DFT results

compound	space group	case	method	remark	result
Br₃Y	#148	sheet, layer count 3	HSE06+D3(BJ)	-	electron affinity 3.10 eV
P₃SZr₄	#166	-	optPBE-vdW	-	density of states within about 0.4 eV of the Fermi level 0.478 states/eV per atom
CrRu₂	#62	-	OFR2	doubtful: it includes the strain energy of another functional's geometry	formation energy 0.10 eV per atom
Ni₂YZn₃	#191	Lu substituting for Y, 1 of 6 replaced	OFR2	doubtful: it includes the strain energy of another functional's geometry	substitution energy 0.14 eV